DFT results

| Formula | Space group | Case | Method | Remark | Result |
|---|---|---|---|---|---|
| LiHgI3 | Cmc2_1 | - | r2SCAN+rVV10 | - | principal EFG component V_zz at the Hg site -17.7 ×10²¹ V/m²; EFG asymmetry (Hg) 0.16 |
| BaCu2SiSeS3 | P1 | - | r2SCAN meta-GGA | - | √⟨u²⟩ per Cartesian component for Ba at 0 K 0.043 Å; √⟨u²⟩ per Cartesian component for Cu at 0 K 0.059 Å; √⟨u²⟩ per Cartesian component for Si at 0 K 0.049 Å; √⟨u²⟩ per Cartesian component for Se at 0 K 0.046 Å; √⟨u²⟩ per Cartesian component for S at 0 K 0.055 Å |
| V3Cr13 | Amm2 | - | r2SCAN+SOC | - | MCA constant 0.0004 MJ/m³; MCA energy 0.00 meV per magnetic atom |
| Sr8Pd5Pt | I-4 | - | r2SCAN meta-GGA | - | principal EFG component V_zz at the Pt site -6.91 ×10²¹ V/m²; EFG asymmetry (Pt) 0.00 |
| Ti2FeP | P2_1/m | - | r2SCAN+SOC | - | μ_orb of Fe (spins ∥ b) 0.040 Bohr magnetons |
| NiPt2Ag | R-3m | - | r2SCAN meta-GGA | - | principal EFG component V_zz at the Pt site 8.62 ×10²¹ V/m²; EFG asymmetry (Pt) 0.00 |
| InPS4 | I-4 | manganese substituting for indium (Mn_In), at the chemical potential limit most favorable to the defect | r2SCAN with HSE06 band edges | - | ΔH_f (E_F = E_VBM + E_g/2) 0.24 eV |
| a-InGaZnO4 | - | silicon substituting for oxygen (Si_O), mean of the individual site values | HSE06 hybrid DFT | this method failed its lab check; a learned potential made the glass; only 1 of 6 sites gave a value | effective Hubbard correlation energy U of the defect in the -1 charge state -0.99 eV |